First-principles data

crystal, space group, case, functional, remark, conduction-band effective mass [mₑ]
rhombohedral C2 K1 O6 Tl1, "R-3, #148", -, r2SCAN, doubtful, 0.98
hexagonal Ag1 Lu1 O2, "P6_3/mmc, #194", -, mBJ, -, 0.61
HfCl4, P2/c, -2% biaxial strain in the (001) plane, rev-vdW-DF2, -, 2.39
orthorhombic Ag3 Nb1 Se2 Te2, "Fmm2, #42", constrained to the K3NbSe2Te2 lattice, r2SCAN, doubtful, 0.98
tetragonal Be1 Se5 Zn4, "I-4, #82", constrained to the BeCd4Se5 lattice, PBEsol, -, 0.09
rhombohedral Mg4 O7 Zn3, "R-3m, #166", at p = 8 GPa, LAK, -, 0.39
tetragonal Cd1 Li2 S4 Sn1, "I-42m, #121", -, vdW-DF3-opt2, -, 0.23
tetragonal F4 Xe1, "I4/m, #87", at p = 4 GPa, rVV10, -, 1.74
Bi3InS2Te4, R3m, -, r2SCAN+D3(BJ), -, 0.23
monoclinic As1 B8 P3 Sb4, "C2, #5", -, LAK, -, 0.30
orthorhombic O4 Pt1 Se1, "Cmcm, #63", -, r2SCAN, -, 0.49
orthorhombic Li3 P1 Se4, "Pmn2_1, #31", ε_biax = -0.8% in the (010) plane, r2SCAN, doubtful, 0.69
tetragonal ordered Hf0.5Ti0.5O2, "P4/nmm, #129", -, HLE17, -, 1.75
orthorhombic Sb1 Sc1 Te3, "Cmc2_1, #36", -, TASK, -, 0.33
rhombohedral As2 Cd1 Cs4, "R-3m, #166", -, LDA, -, 0.26
monoclinic Hf1 O5 W1, "Cm, #8", -, PBEsol, doubtful, 0.67
CsBrF6, R-3m, -3% uniaxial strain along [0001], GLLB-SC, doubtful, 2.19
Li10Zn4O9, P42/nmc, -, r2SCAN, -, 0.53
triclinic ordered KSbTe0.5Se1.5, "P1, #1", constrained to the Rb2Sb2TeSe3 lattice, r2SCAN, -, 0.48
Mg2Cd5STe6, Cm, -2% uniaxial strain along [010], r2SCAN, -, 0.14
tetragonal C1 O2, "P4_2/mnm, #136", at p = 4 GPa, MVS, -, 0.81
SiSb4Te7, P-3m1, -, LDA, doubtful: the gap is so narrow that the bands may be inverted, 0.11
tetragonal Al1 Li1 S2, "I-42d, #122", -, HSE06, -, 0.42
rhombohedral B2 O6 Pt1 Sr1, "R-3, #148", ε_biax = -1.2% in the (0001) plane, PBEsol, -, 2.48